First-principles data

[LAK on r²SCAN geometries] amorphous InGaZnO4, O atom (bonded to 1 In, 1 Ga and 1 Zn; 3.76 Å from the defect) at an O vacancy (charge +2; the missing O was bonded to 1 Ga and 3 Zn; nearest metals Zn at 2.1 Å, Zn at 2.1 Å, Ga at 2.1 Å, Zn at 2.3 Å and Ga at 3.1 Å) (remark: such values missed their lab check; a learned potential made the glass): quadrupole coupling C_Q of ¹⁷O = -3.71 MHz